{"compound": "PbSe(100) (Fm-3m) on top of Ar(111) (Fm-3m)", "method": "r2SCAN+rVV10 with HSE06 band edges", "remark": "this method missed its lab check", "conduction-band offset (PbSe minus Ar) [eV]": -3.76}
{"compound": "calcium cadmium phosphide (Ca2CdP2)", "space_group": "Cmc21", "method": "HSE06 with spin–orbit coupling", "intrinsic electrical conductivity divided by the relaxation time at 900 K [×10¹⁸ per Ω m s]": 2.6e-05}
{"compound": "copper chromium telluride (Cu2CrTe4)", "space_group": "I-42m", "method": "r2SCAN+rVV10", "per-axis rms displacement of Cu atoms from equilibrium at 0 K [Å]": 0.050, "per-axis rms displacement of Cr atoms from equilibrium at 0 K [Å]": 0.045, "per-axis rms displacement of Te atoms from equilibrium at 0 K [Å]": 0.045}
{"compound": "Sb(0001) on BiOCl(001) (matlockite structure)", "method": "r2SCAN+rVV10", "interface distance d_int [Å]": 2.94}
{"compound": "NbCr2Pt8 intermetallic", "space_group": "Immm", "method": "r²SCAN", "(Vxx − Vyy)/Vzz at the Cr site": 0.84}
{"compound": "strontium bismuth oxide (SrBi2O6)", "space_group": "P-31m", "system": "hole-type charge carriers", "method": "HSE06 with spin–orbit coupling", "remark": "The holes are so heavy that they may hop rather than move in bands, which the calculation assumes", "S (300 K, doping 1e+18 cm⁻³) [μV/K]": 829, "S (300 K, doping 1e+19 cm⁻³) [μV/K]": 631, "S (300 K, doping 1e+20 cm⁻³) [μV/K]": 433, "S (300 K, doping 1e+21 cm⁻³) [μV/K]": 237}
{"compound": "Zr3Ir2Zn intermetallic", "space_group": "Pmma", "method": "r²SCAN", "electric field gradient Vzz at Ir [×10²¹ V/m²]": -18.8, "(Vxx − Vyy)/Vzz at the Ir site": 0.66, "modulus of the iridium nuclear quadrupole coupling e²Qq/h [MHz]": 370, "highest nuclear quadrupole resonance frequency of iridium [MHz]": 198}
{"compound": "zinc molybdenum oxide (ZnMo2O4)", "space_group": "Fd-3m", "method": "r2SCAN+U", "per-axis rms displacement of Zn atoms from equilibrium at 298 K [Å]": 0.077, "per-axis rms displacement of Mo atoms from equilibrium at 298 K [Å]": 0.065, "per-axis rms displacement of O atoms from equilibrium at 298 K [Å]": 0.077}
{"compound": "Fe2Co intermetallic", "space_group": "P4/mmm", "method": "r2SCAN with spin–orbit coupling", "MAE density [MJ/m³]": 0.12, "magnetocrystalline anisotropy energy [meV per magnetic atom]": 0.0083, "anisotropy field Ba [T]": 0.12, "κ (magnetic hardness)": 0.15, "BH_max limit [kJ/m³]": 220}
{"compound": "Hf4VIr3 intermetallic", "space_group": "I4/mmm", "method": "r2SCAN with spin–orbit coupling", "MAE density [MJ/m³]": 0.60, "magnetocrystalline anisotropy energy [meV per magnetic atom]": 0.52}
{"compound": "zirconium silicate (ZrSiO4)", "space_group": "I41/amd", "system": "complex of O-site F and O-site F", "method": "r²SCAN", "remark": "the host may rearrange around F_O–F_O(-1); the host may rearrange around F_O(-1)", "binding energy (F_O⁻¹ + F_O⁰ -> (F_O–F_O)⁻¹, positive if bound) [eV]": 0.77}
{"compound": "RhAsS", "space_group": "Pca21", "method": "GW (G0W0@r2SCAN)", "theoretical minimum direct band gap [eV]": 2.05, "theoretical band gap including spin-orbit coupling [eV]": 1.62, "theoretical spin-orbit-corrected direct band-gap energy [eV]": 2.04, "experiment": "RhAsS (phase not stated): band gap 1.2 eV"}
{"compound": "barium praseodymium ruthenium oxide (Ba2PrRuO6)", "space_group": "C2/m", "method": "r²SCAN", "maximum phonon gap [cm^-1]": 102}
{"compound": "barium bismuth fluoride (Ba2BiF8)", "space_group": "Imm2", "method": "HSE06", "theoretical energy band gap [eV]": 1.47}
{"compound": "MgZn2N2", "space_group": "P-3m1", "system": "Mg on Zn's site, in equilibrium with the phases into which the crystal would decompose", "method": "r2SCAN with HSE06 band edges", "formation energy ΔEf with the Fermi level at the center of the bandgap [eV]": 0.28}
{"compound": "Nb3Mn2Co7", "space_group": "R-3m", "method": "r2SCAN with spin–orbit coupling", "manganese orbital moment m_orb for S ∥ c [μ_B]": 0.013, "orbital contribution to the Mn magnetic moment with spins oriented along the a axis [μ_B]": 0.018}
{"compound": "AuSbO3", "space_group": "C2/m", "system": "197Au Mössbauer spectrum", "method": "r²SCAN", "QS(Au) [mm/s]": -2.43, "electric field gradient Vzz at Au [×10²¹ V/m²]": -22.8, "(Vxx − Vyy)/Vzz at the Au site": 0.14}
{"compound": "Fe2Pt intermetallic", "space_group": "Immm", "method": "r2SCAN with spin–orbit coupling", "MAE density [MJ/m³]": 1.68, "magnetocrystalline anisotropy energy [meV per magnetic atom]": 0.21, "anisotropy field Ba [T]": 2.3, "κ (magnetic hardness)": 0.78, "BH_max limit [kJ/m³]": 698}
{"compound": "KCuPaS3", "space_group": "Cmcm", "method": "r2SCAN shifted to the HSE06 gap", "direct absorption onset at α = 10 μm⁻¹ [eV]": 3.98}
{"compound": "strontium ruthenium iridium boride (SrRuIrB2)", "space_group": "I-4m2", "method": "r²SCAN", "(Vxx − Vyy)/Vzz at the B site": 0.01}
{"compound": "GaAlN2", "space_group": "Pmc21", "method": "r²SCAN", "remark": "signs depend on the cell's orientation", "d33 (SHG) [pm/V]": 0.15}
{"compound": "Ba3Ta6Si4O26", "space_group": "P-62m", "system": "calculated at 600 K", "method": "r²SCAN", "c-axis phonon thermal conductivity kph [W/m-K]": 2.7}
{"compound": "chromium vanadium selenide (CrVSe3)", "space_group": "R-3", "method": "r2SCAN with spin–orbit coupling", "chromium orbital moment m_orb for S ∥ c [μ_B]": -0.001, "vanadium orbital moment m_orb for S ∥ c [μ_B]": -0.019, "selenium orbital moment m_orb for S ∥ c [μ_B]": 0.007, "orbital contribution to the Cr magnetic moment with spins oriented along the a axis [μ_B]": 0.002, "orbital contribution to the Se magnetic moment with spins oriented along the a axis [μ_B]": 0.010}
{"compound": "a-Ge–As–Te–S (36 at.% Ge, 28 at.% As, 26 at.% Te and 10 at.% S)", "method": "r²SCAN", "remark": "a learned potential made the glass", "static k value": 19.170}